We ran DD-PBE0 on Rb3CsP2Br10 (Pmm2) (on the lattice of CsRb3P2Cl10) and found that its calculated energy gap is 3.66 eV.